Computed values

When TiSb2 (titanium diantimonide) (space group I4/mcm) (at the r2SCAN equilibrium geometry) is calculated with r²SCAN + SOC + Boltzmann transport with a constant mean free path (remark: the same calculation in r2SCAN missed its lab check), the normal Hall coefficient at 295 K (low field along a, negative for n-type conduction) is -66.6 ×10⁻¹⁰ m³/C, the normal Hall coefficient at 295 K in a weak magnetic field parallel to c (negative for n-type conduction) is 29.5 ×10⁻¹⁰ m³/C and the directional mean of the ordinary Hall coefficient for ωcτ ≪ 1 at 295 K (RH < 0 for electrons) is -34.6 ×10⁻¹⁰ m³/C.

We ran LAK + Boltzmann transport with a constant mean free path on Zr2NiAs2 (space group P63/mmc) (at the r2SCAN equilibrium geometry) (remark: the same calculation in r2SCAN missed its lab check) and found that its normal Hall coefficient at 295 K (low field along a, negative for n-type conduction) is -25.8 ×10⁻¹⁰ m³/C, its normal Hall coefficient at 295 K in a weak magnetic field parallel to c (negative for n-type conduction) is -27.7 ×10⁻¹⁰ m³/C and its directional mean of the ordinary Hall coefficient for ωcτ ≪ 1 at 295 K (RH < 0 for electrons) is -26.5 ×10⁻¹⁰ m³/C.

When BaPdGe3 (space group I4mm) (at the r2SCAN equilibrium geometry) is calculated with PBEsol + Boltzmann transport with a constant mean free path (remark: the same calculation in r2SCAN missed its lab check; the mean Hall coefficient's sign depends on the scattering that is assumed), the normal Hall coefficient at 295 K (low field along a, negative for n-type conduction) is -1.14 ×10⁻¹⁰ m³/C, the normal Hall coefficient at 295 K in a weak magnetic field parallel to c (negative for n-type conduction) is 2.42 ×10⁻¹⁰ m³/C and the directional mean of the ordinary Hall coefficient for ωcτ ≪ 1 at 295 K (RH < 0 for electrons) is 0.044 ×10⁻¹⁰ m³/C.

We ran LAK + Boltzmann transport with a constant mean free path on HfMoP (space group P-62m) (at the r2SCAN equilibrium geometry) (remark: the same calculation in r2SCAN missed its lab check; the mean Hall coefficient's sign depends on the scattering that is assumed; so anisotropic that a polycrystal's value can lie far from the mean) and found that its normal Hall coefficient at 295 K (low field along a, negative for n-type conduction) is 5.28 ×10⁻¹⁰ m³/C, its normal Hall coefficient at 295 K in a weak magnetic field parallel to c (negative for n-type conduction) is -7.55 ×10⁻¹⁰ m³/C and its directional mean of the ordinary Hall coefficient for ωcτ ≪ 1 at 295 K (RH < 0 for electrons) is 1.00 ×10⁻¹⁰ m³/C.